According to DFT-LDA, the (001) surface plane of WThSi2 in Pnma has a surface energy of 1.99 J/m².
At the r²SCAN+rVV10 level, the (110) surface plane of Cd2TeSe in I-42d shows a surface energy of 0.41 J/m².
According to r²SCAN+rVV10, the (100) surface of Sm3Au3Bi4 in I-43d has a surface energy of 1.13 J/m².
At the r²SCAN+rVV10 level, the (010) surface plane of As4S4 (tetraarsenic tetrasulfide) in C2/c shows a surface energy of 0.19 J/m².